According to rev-vdW-DF2//r2SCAN+rVV10, the reaction 1/2 F2(g) → F(surface) on initially clean Pd(111) after adsorption of 30.5 F atoms per nm² (0.79 nm² surface cell) (remark: r2SCAN+rVV10 missed its lab check; a rebuilt layer, which a real surface needn't reach; its electronic state is in doubt; r2SCAN+rVV10's magnetism here may be an artefact) has a mean energy of reaction for building up this coverage from zero of -1.83 eV and a mean ΔE_rxn from 22.9 nm⁻² up to this coverage of -1.72 eV.